Calculations on C2MgO6Rb2 (R-3m, no. 166) with optB88-vdW yield an average volume per atom of 13.1 Å³/atom.

With rVV10, we obtain for GeInS3 (P-31m, no. 162) a bulk modulus B0 of 47 GPa.